{"formula": "monoclinic wolframite-type CuWO4", "sg": "P2/c", "case": "+1% isotropic strain within the (010) plane", "xc": "HSE06", "remark": "not the ground state", "computed energy gap [eV]": 3.10, "observed": "unstrained CuWO4 (P-1): band gap = 2.25 eV"}
{"formula": "SrAgP", "sg": "P-6m2", "xc": "HSE06", "computed energy gap [eV]": 0.00}